Simulation summary

CaLaBiTe (R3m) by r2SCAN+rVV10 => elastic stiffness C11 80.5 GPa, elastic stiffness C12 23.9 GPa, elastic stiffness C13 30.7 GPa, elastic stiffness C33 65.6 GPa, elastic stiffness C44 33.9 GPa, elastic stiffness C14 11.0 GPa
CaLa₂Mg₅ (I4/mmm) by r2SCAN => elastic stiffness C11 59.8 GPa, elastic stiffness C12 4.9 GPa, elastic stiffness C13 30.0 GPa, elastic stiffness C33 40.7 GPa, elastic stiffness C44 31.1 GPa, elastic stiffness C66 3.6 GPa
FePS (Pmn21) by r2SCAN => elastic stiffness C44 162 GPa, elastic stiffness C55 163 GPa, elastic stiffness C66 106 GPa
ScHfN₂ (R3̄m) by r2SCAN => elastic stiffness C11 494 GPa, elastic stiffness C12 116 GPa, elastic stiffness C13 126 GPa, elastic stiffness C33 472 GPa, elastic stiffness C44 189 GPa, elastic stiffness C14 10.8 GPa
CoMnCr2Se6 (R3) by r2SCAN => elastic stiffness C15 -0.9 GPa
CaGe(PO4)2 (C2/m) by r2SCAN => elastic stiffness C11 160 GPa, elastic stiffness C12 73.3 GPa, elastic stiffness C13 33.4 GPa, elastic stiffness C22 305 GPa, elastic stiffness C23 59.7 GPa, elastic stiffness C33 141 GPa
Ba3ScAs3 (P21/c) by r2SCAN+rVV10 => elastic stiffness C44 18.0 GPa, elastic stiffness C55 9.7 GPa, elastic stiffness C66 14.5 GPa, elastic stiffness C15 -11.2 GPa, elastic stiffness C25 -0.9 GPa, elastic stiffness C35 -0.4 GPa
Sc₂Co₃Cu (R3̄m) by r2SCAN => elastic stiffness C11 243 GPa, elastic stiffness C12 110 GPa, elastic stiffness C13 69.4 GPa, elastic stiffness C33 197 GPa, elastic stiffness C44 38.5 GPa, elastic stiffness C14 13.7 GPa
C₅H₅ClCuN₂O₃ (C2/c) by r2SCAN+rVV10 => elastic stiffness C46 -0.5 GPa
La₂IrCu (P2₁/m) by r2SCAN => elastic stiffness C46 4.8 GPa
YAu₂InGa (P4/nmm) by r2SCAN => elastic stiffness C11 123 GPa, elastic stiffness C12 79.0 GPa, elastic stiffness C13 88.6 GPa, elastic stiffness C33 150 GPa, elastic stiffness C44 26.2 GPa, elastic stiffness C66 30.5 GPa
Nb₄BC₂ (Cmcm) by r2SCAN => elastic stiffness C11 457 GPa, elastic stiffness C12 174 GPa, elastic stiffness C13 144 GPa, elastic stiffness C22 400 GPa, elastic stiffness C23 202 GPa, elastic stiffness C33 452 GPa